DFT results

fluorinated alpha-Al2O3(0001), 15.3 F/nm², reaction Al* + F* + CH3COOH(g) → Al(CH3COO)* + HF(g) at a top Al atom (originally bonded to 3 O and 3 F), surface unit cell of 1.37 nm² | r2SCAN+rVV10 (remark: not checked against measurements) | reaction energy of the ligand uptake step 0.68 eV